Simulation summary

* GeO4Si in No. 43: MS0 electron band mass 0.49 m₀
* CaO8Pd4 in No. 166, constrained to the CaNi4O8 lattice: DFT-PBEsol computed energy band gap 0.0 eV
* Ag3AuTi3 in No. 65, ε_biax = -2.4% in the (010) plane, all other strains zero: DFT-PBEsol density of states within about 0.4 eV of the Fermi energy 0.594 states/eV per atom, spin polarization near EF 7.46 %, max. atomic spin moment ms 0.462 μ_B, strain energy 19.70 meV/atom, average in-plane normal stress (+ tensile, − compressive) -8.491 GPa
* Au2BiCs4P in No. 38, constrained to the Cs4Ag2PBi lattice: hybrid DFT (HSE06) mean NN distance 3.120 angstrom, mean distance between the Au site and its first-shell neighbors 2.384 angstrom
* BaO3Sr3 in No. 44, +1% (001) biaxial strain: hybrid DFT (HSE06) computed minimum direct energy gap 0.612 eV
* AgNbO4Zn in No. 82, -1.5% (001) biaxial strain: SG4 computed energy band gap 2.0 eV
* C2N2Se in No. 61, constrained to the C2N2S lattice: DFT (LDA) electron band mass 1.58 m₀
* CN4Nb5 in No. 166, under an applied pressure of 5 GPa: DFT (r2SCAN) volumetric strain -1.545 %
* MnAu9Pt2 in P4/mmm: DFT-PBEsol density of states within about 0.4 eV of the Fermi energy 0.431 states/eV per atom, spin polarization near EF -15.60 %, max. atomic spin moment ms 4.007 μ_B
* Au5Al in P4/mmm, -0.8% biaxial strain in the (001) plane: DFT (r2SCAN) volume per atom 17 Å³/atom
* CsLaOTe in No. 160: DFT-PBEsol Debye temperature (elastic) 178.7 K
* P2PbSi in No. 122: DFT (r2SCAN) (remark: doubtful: the gap is so narrow that the bands may be crossed or inverted) computed energy band gap 0.1 eV